| compound | symmetry | functional | remark | result |
|---|---|---|---|---|
| V3PtN | Pm-3m | HSE06 | - | computed band gap 0.0 eV |
| Ca2MnSbO6 | C2/m | PBEsol+SOC | not the ground state | largest spin moment on one atom 3.552 μB; largest orbital moment on one atom, in size 0.006 μB |